Calculated properties

crystal	space group	case	method	remark	result
gas-phase reaction ZrCl3(O2CH) → ZrHCl3 + CO2	-	-	ωB97M-V//PBE0-D3(BJ)	not checked against measurements; the saddle lies below the separated products	single-step barrier height in enthalpy at 298 K 173.6 kJ mol⁻¹; one-step activation free energy at 298 K and 1 bar 174 kJ mol⁻¹; one-step activation free energy at 500 K and 1 bar 175 kJ mol⁻¹; one-step activation free energy at 700 K and 1 bar 175 kJ mol⁻¹
single adatom of Mo on W(110) with one quarter of its top-layer sites taken by Al	-	-	RPBE	the same calculation in r2SCAN+rVV10 missed its lab check on metal adatoms; the added element's arrangement is assumed	energy of adsorption from the free atom (negative for stable adsorption) -4.763 eV
Ge (germanium)	-	sulfur-oxygen pair (S_Ge–O_i), at the measured lattice, charge 0, C1 symmetry, local vibrational mode: the highest of 4, an asymmetric Ge-O-Ge stretch	r2SCAN	-	ν_harm(¹⁸O) − ν_harm(¹⁶O) for isotopic substitution of the defect O -42.8 cm-1
one tin atom incorporated on the silicon sublattice in the outermost plane of the silicon-terminated (011) face of PtSi	-	axis convention b < a < c	BEEF-vdW on rescaled rev-vdW-DF2 geometries	the same calculation in rev-vdW-DF2 missed its lab check on pure metals	energy to substitute tin for silicon, with solid α-tin and solid silicon as reservoirs -0.69 eV; energy of the impurity at this site relative to the same kind of site 5.1 Å deep (negative means more stable here) -1.62 eV
bare NiSi(010), in the setting Pnma, whose b is the shortest axis	-	C atom (bonded to H and 2 C; one of 4 alike) of intact adsorbed benzotriazole, coverage 0.89 per nm²	r²SCAN on r²SCAN+rVV10 geometries	the thin slab distorts; the surface is metastable, as it has a lower form	net Bader charge of the carbon atom in the ground state -0.07 e; Bader charge on C in the core-hole state, including the charge of the hole -1.25 e; number of electrons gained by the adsorbate on core-hole formation from Bader analysis, which overestimates the charge transfer 0.62; max–min spread in initial-state C 1s chemical shifts among like atoms 0.24 eV
a-HfO2 slab with 6.7 surface OH per nm²	-	GeH4 adsorbed, simulation cell cross-section 1.19 nm²	r²SCAN+rVV10	one patch of a glass that a learned potential made	μ_cell(after adsorption) − μ_cell(before adsorption), positive for the positive end outward 0.02 e Å; zero-point correction to the adsorption energy, ΔE_ZPE 0.03 eV; harmonic adsorption entropy at 250 °C and 1 bar -110 J/(mol K)
wurtzite AlN	P63mc	C on N's site next to Li on Al's site, in its lowest form at each charge	HSE06	the pair may not be bound; not checked against measurements	hydrostatic strain-induced shift in formation energy for charge state q = -3 at ΔV/V = -1.5%, with EF at the valence band maximum 187 meV; hydrostatic strain-induced shift in formation energy for charge state q = -3 at ΔV/V = +1.5%, with EF at the valence band maximum -201 meV; change in defect formation energy at -2% biaxial strain in the (001) plane for charge state -3, with the Fermi level at the VBM 1110 meV; change in defect formation energy at +2% biaxial strain in the (001) plane for charge state -3, with the Fermi level at the VBM -1211 meV; formation energy relative to the unstrained crystal at -1% strain under [100] uniaxial stress, charge -3, Fermi energy at the valence band edge 213 meV; formation energy relative to the unstrained crystal at +1% strain under [100] uniaxial stress, charge -3, Fermi energy at the valence band edge -221 meV
orthorhombic (oIII, Pca2_1) ZrO2 with 3.12% of its oxygen sites left vacant without charge compensation	-	Zr32O62 cell, film with (001) orientation at -2% equibiaxial strain	r2SCAN	not checked against measurements	unit-cell parameter a 5.177 Å; unit-cell dimension along the b axis 4.972 Å; lattice parameter c 5.150 Å
otherwise H-saturated Si(001)(2×1)	-	reaction Si2H6(g) → SiH3* + SiH3* (dissociative adsorption; SiH3 goes to the Si atom and SiH3 to the Sn atom) at the two atoms of one dimer (bare Si and bare Sn), periodic surface cell, 2.36 nm²	r²SCAN+rVV10	-	difference in zero-point energy between the transition state and the adsorbed state 0.01 eV; ZPE contribution to the saddle-point energy relative to the separated reactants 0.04 eV; ΔE_ZPE of adsorption, prior to reaction 0.03 eV
otherwise H-covered Si(001)-2×1	-	reaction Cl* + H* → HCl(g) (recombinative desorption) at neighbouring atoms of two dimers in one row (Si-Cl and C-H), 2.36 nm² cell	transition-state theory on HSE06-D3(BJ)//r²SCAN+rVV10	r2SCAN+rVV10 missed its lab check on barriers; a higher saddle may lie on the way; a lower path may exist; other bonds change too; the products lie above the transition state; the saddle may be that of another motion; the surface rearranged as it relaxed	log10 of the rate constant in s⁻¹ at 400 °C -10.2; log10 of the rate constant in s⁻¹ at 600 °C -4.3; log10 of the rate constant in s⁻¹ at 800 °C -0.6; log10 of the rate constant in s⁻¹ at 1000 °C 1.9
amorphous TiO2 with 4.1 OH per nm²	-	reaction O-H* + Hf(NMe2)4 → O-Hf(NMe2)3* + HNMe2 (Hf(NMe2)4 = tetrakis(dimethylamido)hafnium) at a full inhibitor layer of bis(dimethylamino)dimethylsilane (bound by SiMe2(NMe2)2 + H* → SiC4H12N* + C2H7N; 2.0 per nm²), 1.46 nm² cell	r²SCAN+rVV10	not checked against measurements; one patch of a glass that a learned potential made	reaction energy to the adsorbed products, relative to the separated reactants -1.59 eV; net reaction energy with reactants and products at infinite separation -0.98 eV
Pca2₁ HfO2 with 3.12% Mg on cation sites, compensated by vacancies on 1.56% of O sites	-	(001) film, +1% biaxial strain, one Hf31MgO63 SQS, lowest-barrier unconstrained switching path found, 32 f.u.	LDA	not checked against measurements; the path passes a structure below both polar states	transition-state energy for polarization switching, relative to the initial polar state 33.2 meV per formula unit
LaErO3 with the ilmenite structure	-	SG R-3, σij = 0	r²SCAN+rVV10	not checked against measurements; the ilmenite-type cell's phonons weren't tested	avg. bond distance for La 2.427 Å; ECoN(La) 5.8; avg. bond distance for Er 2.257 Å; ECoN(Er) 5.9
freestanding corundum-type Al2O3 (α phase, R-3c) nanosheet with (10-10) faces and a thickness of 12 cation layers	-	both surfaces with 3 × (2 F in place of one O) per 62 Å² cell each, indexed to a 4.8 Å × 4.8 Å × 13.0 Å cell	r²SCAN+rVV10	not checked against measurements	relative change in interlayer spacing from the bulk value for cation layers 1 and 2 (layer 1 at the surface, mean of the two faces) -0.2 %; relative change in interlayer spacing from the bulk value for cation layers 2 and 3 (layer 1 at the surface, mean of the two faces) 1.7 %; relative change in interlayer spacing from the bulk value for cation layers 3 and 4 (layer 1 at the surface, mean of the two faces) -1.1 %; relative change in interlayer spacing from the bulk value for cation layers 4 and 5 (layer 1 at the surface, mean of the two faces) 0.4 %; relative change in interlayer spacing from the bulk value for cation layers 5 and 6 (layer 1 at the surface, mean of the two faces) -0.2 %; relative change in interlayer spacing from the bulk value for cation layers 6 and 7 (layer 1 at the surface, mean of the two faces) 0.2 %
otherwise H-covered Si(001)-2×1	-	reaction Si3H8(g) → Si2H5* + SiH3* (dissociative adsorption) at the two atoms of one dimer (bare Si and bare Si), 2.36 nm² cell	RPBE//r²SCAN+rVV10	not checked against measurements	energy of adsorption before reaction, with negative values for bound states 0.19 eV; reaction energy ΔE, separated reactants → product -1.72 eV
the gas-phase dissociation SiCl3(dmae)⁺ → SiCl2(dmae)⁺ + Cl	-	dmae: 2-dimethylaminoethoxo	ωB97M-V//ωB97X-D3(BJ)	not checked against measurements	D(0 K) 1.54 eV
gaseous Ni(CO)2(CNMe)⁺	-	doublet, cation of: dicarbonyl(methyl isocyanide)nickel	ωB97X-D3(BJ)	-	shortest Ni–C bond length (central atom to ligand) 1.934 Å; longest Ni(center)–C(ligand) distance 1.962 Å; smallest angle between two Ni–C bonds at the same Ni atom 102 degrees; maximum C–Ni–C valence angle 154 degrees
Mo(321)-mediated conversion of the BOC(CH3)(CHC(CH3)(O)) adsorbate to acetylacetonate and B adspecies	-	acac: acetylacetonate	rev-vdW-DF2	-	r(B···O) of the scissile bond in the transition structure 2.04 Å; rigid-slab imaginary frequency at the first-order saddle point, given as a positive number 203 cm-1; Q_ads^TS (Bader, net) -1.76 e; E_ZPE(TS) − E_ZPE(IS) -0.04 eV
Sr-doped ferroelectric HfO2 (Pca21, 6.25% cation substitution, 3.12% of O sites vacant for charge compensation) with dopants filling adjacent (001) cation planes one after another	-	unstrained Hf30Sr2O62 supercell	r²SCAN+rVV10	-	mean Bader charge on Sr atoms 1.59 e; mean Bader charge on Hf atoms 2.72 e; mean Bader charge on O atoms -1.37 e
amorphous form of InGaZnO4	-	Zn atom (bonded to 5 O; 2.78 Å from the defect) at an O vacancy (charge +2; the missing O was bonded to 1 In and 2 Ga; nearest metals Ga at 1.9 Å, Ga at 2.2 Å, In at 2.3 Å, Zn at 2.8 Å and Zn at 2.9 Å)	r2SCAN	such values missed their lab check; a learned potential made the glass	⁶⁷Zn quadrupolar coupling constant C_Q -17.0 MHz; quadrupolar asymmetry parameter ηQ 0.55
C2/m β-Ga2O3 as a free-standing (-201) film of 6 cation layers	-	Miller indices referred to a 12.2 × 3.0 × 5.8 Å cell, 2×1 surface cell, 2 HF adsorbed per 45 Å² cell on each surface	r²SCAN+rVV10	not checked against measurements	surface stress fxx (x along the 6.08 Å cell edge, tensile > 0) 3.74 N/m; surface stress τ transverse to the 6.08 Å unit-cell edge (τ > 0 tensile) 0.36 N/m; magnitude of the surface shear stress along the 6.08 Å cell edge 0.01 N/m
tetragonal LuCuAs2	P4/nmm, No. 129	cell and coordinates from the r²SCAN meta-GGA	r2SCAN	-	product of bulk resistivity and electron mean free path for current along a, with constant mean free path 13.6 ×10⁻¹⁶ Ω m²; resistivity–mean free path product for transport along c, constant-λ approximation 232 ×10⁻¹⁶ Ω m²; ρ·λ (constant-MFP model, with ρ taken as 3/Tr σ) 19.8 ×10⁻¹⁶ Ω m²
dissociation of gas-phase SbOF⁺ into SbO⁺ and F	-	-	ωB97M-V//ωB97X-D3(BJ)	not checked against measurements	D(0 K) 2.52 eV
amorphous SiO2 network	-	one NH3 molecule, at one cell's limiting aperture, a ring window of 9 Si and 9 O atoms, centered 1.99 Å from the closest atom of the undeformed glass, nearest contact H–O 2.14 Å	r²SCAN on r²SCAN+rVV10 geometries	not checked against measurements; a learned potential made the glass; a lower path may be missing	permeation energy barrier ΔE_perm (top of the easiest pathway through the glass, with the free gas as zero) 0.38 eV; activation energy for diffusion, from the most stable site to the top of the easiest path through the glass 0.79 eV